Calculated properties

amorphous In-Ga-Zn-O (In:Ga:Zn = 1:3:6), In atom (neighbours O at 2.06, 2.10, 2.14, 2.14 and 2.18 Å; nearest metal Zn at 3.01 Å), quenched structure 7, no defects by HSE06 ΔSCF on r²SCAN geometries (remark: not checked against measurements; a learned potential made the glass) → ΔBE(In 3d) relative to the In mean in the defect-free film -0.01 eV
amorphous In-Ga-Zn-O (In:Ga:Zn = 10:1:1), In atom (with a share of the trapped electrons; neighbours O at 2.15, 2.17 and 2.22 Å; nearest metal In at 2.98 Å; 1.74 Å from the defect) at an O vacancy holding one H (charge -1; as H on metal; the missing O was bonded to 4 In; nearest metals In at 1.7 Å, In at 1.9 Å, In at 2.6 Å, In at 2.6 Å and In at 4.0 Å) by LAK ΔSCF on r²SCAN geometries (remark: not checked against measurements; a learned potential made the glass; it may ionize in a larger cell; metals trap two of the electrons, and in HSE06 such forms are almost never as stable as charge +1; without the cell's charged background, about 0.2 eV higher per unit of positive charge) → ΔBE(In 3d) relative to the In mean in the defect-free film -0.11 eV